According to HSE06, interstitial hydrogen near the interface between HfSiO4 and Si(001) (interface 2, HfSiO4 against the lower (001) face of Si, 7.9 Å into the Si, bonded to 2 Si when charged +1, to 1 Si when charged -1) (remark: one site in one model) has a net spin moment, q = 0 of 1 Bohr magnetons, a shortest bond length of the H atom, to Si, charge state 0 of 1.624 Å, a q_IAO(H), charge state 0 of -0.11 e and a largest local magnetic moment by Hirshfeld analysis, on Si, charge state 0 of 0.19 Bohr magnetons.

At the HSE06 level, a single oxygen vacancy flanked by 2 N that substitute for 2 O, near the interface of amorphous HfO2 on amorphous In2O3 (d_int = 1.0 Å (in a-HfO2, from interface #1)) (remark: one site in one model; involves a charge at which two N have bonded as N2 or its anion; the defect moves or rebonds away from this site) shows a net spin moment, q = +2 of 0.00 Bohr magnetons.

At the HSE06 level, Ga replacing Si near the interface of Si3N4 on the polar Al0.25Ga0.75N surfaces (3.7 Å into the amorphous Si3N4 from interface 2, the N face, (000-1), of Al0.25Ga0.75N against Si3N4, at a site bonded to 4 N) (remark: one site in one model) shows a net spin moment, q = -1 of 0.00 Bohr magnetons, a shortest bond length of the Ga atom, to N, charge state -1 of 1.907 Å and a q_IAO(Ga), charge state -1 of 0.91 e.

According to HSE06, a regular Ge-Ge bond with added H near the interface of nitrided GeO2 on Ge(001) (1.1 Å into the Ge from interface 2) (remark: one site in one model; the passivant doesn't stay bonded at the defect) has a net spin moment, q = +1 of 0.00 Bohr magnetons, a shortest bond length of the H atom, to N, charge state +1 of 1.026 Å and a q_IAO(H), charge state +1 of 0.33 e.